## Ga2SiTe (I-42d)
DFT (LDA) results
hole conductivity effective mass (directional harmonic mean): 0.118 m_e

## SrCaMg4P2As2 (Cm)
vdW-DF results
hole conductivity effective mass (directional harmonic mean): 0.307 m_e
excess enthalpy over a mechanical mixture of P3m1 CaMg2PAs and P3m1 SrMg2PAs: 5.342 meV atom⁻¹